First-principles data

- MnPuF6·3H2O (Cc): r2SCAN+U field gradient Vzz (Mn) 2.82 ×10²¹ V/m², field gradient's asymmetry (Mn) 0.17, quadrupole coupling size (Mn) 22.5 MHz, highest NQR line (Mn) 6.70 MHz
- NbZr3Cr4F24 (Pm): r2SCAN+U field gradient Vzz (Nb) 11.2 ×10²¹ V/m², field gradient's asymmetry (Nb) 0.32, quadrupole coupling size (Nb) 86.8 MHz, highest NQR line (Nb) 14.3 MHz
- Cd3Au2Y3 (P-62m): DFT-r2SCAN field gradient Vzz (Y) 5.93 ×10²¹ V/m², field gradient's asymmetry (Y) 0.58, field gradient Vzz (Cd) 8.95 ×10²¹ V/m², field gradient's asymmetry (Cd) 0.73
- CdSbS2Cl (Pnma): DFT-r2SCAN field gradient Vzz (Cl) -8.12 ×10²¹ V/m², field gradient's asymmetry (Cl) 0.36, quadrupole coupling size (Cl) 16.0 MHz, highest NQR line (Cl) 8.19 MHz